alpha-beryllium dichloride in Ibam, Ga_Be defect; r²SCAN+rVV10 with HSE06 band edges; no. of unpaired e⁻ (charge +1) 0.00; no. of unpaired e⁻ (charge 0) 1; no. of unpaired e⁻ (charge -1) 0.00; no. of unpaired e⁻ (charge -3) 0.00
La₂MgTe₅Zn in Cmc2₁, Hᵢ defect, in the growth that favours it most; r²SCAN+rVV10 with HSE06 band edges; defect formation enthalpy with the Fermi energy at midgap 1.89 eV
AlGePSr₂ in P2₁/m, Ni_Al defect; r²SCAN+rVV10 with HSE06 band edges; donor level (+1/0) above E_v 0.07 eV; donor level (+1/0) below E_c 0.61 eV; acceptor level (0/-1) above E_v 0.36 eV; acceptor level (0/-1) below E_c 0.32 eV
MgTe2O5 in Pbcn, Sb on Te's site, in the growth that favours it most; r²SCAN with HSE06 band edges (remark: further charges may be stable); formation energy at the VBM for charge state 0 1.47 eV; formation energy at the VBM for charge state -1 2.29 eV
Ba₂.₂₅Sr₀.₇₅GeO in Pnma, random alloy; r²SCAN+rVV10; average Ba–O bond length 2.72 Å; average Sr–O bond length 2.58 Å
CuNb₁₃O₃₃ in C2/m, Cl_O defect, site 4i at 0.2 0 0.53; r²SCAN with HSE06 band edges (remark: By its imaginary polar vibration the perfect crystal would distort at 0 K, and these numbers are for the undistorted form); donor level (+1/0) below E_c 0.00 eV
hexagonal close-packed yttrium(101̄0) surface, outermost layer Y, subsurface Y; DFT-r2SCAN; shift of the outer Y atoms toward the vacuum, relative to the slab midplane -0.09 Å
Ge₀.₇₅Sn₀.₂₅S in Pnma, random alloy; DFT-HSE06; E_g to the CB edge at Γ 1.73 eV; energy gap E_g from the VBM to the CB valley at k ≈ (0, 0.48, 0.09) 1.81 eV; energy gap E_g from the VBM to the CB valley at k ≈ (0, 0.38, 0.22) 1.81 eV
BaS₅Sn₂(001) surface in Pccn, outermost layer Ba, subsurface 3 S, from the bulk band edges; DFT-HSE06; valence band maximum below the vacuum level 5.9 eV
Nb3TeBr3Cl4 in P3m1; r²SCAN+rVV10; exfoliation energy per unit area 12.7 meV/Å^2; E_exf 50 meV per atom; interlayer binding energy for an energetically more favourable stacking 13.1 meV/Å^2; vacuum level difference between the two sides of the monolayer 0.10 eV
Se₅Th₂ in Pbcn, Br_Se defect, site 4c at 0 0.75 0.25; DFT-HSE06 (remark: further charges may be stable); donor level (+1/0) above E_v 1.36 eV; donor level (+1/0) below E_c 0.00 eV
BaCuSeF in P4/nmm, (102) surface, ending in CuF over Ba; DFT-r2SCAN; shift of the outer Cu atoms toward the vacuum, relative to the slab midplane -0.59 Å; shift of the outer F atoms toward the vacuum, relative to the slab midplane 0.03 Å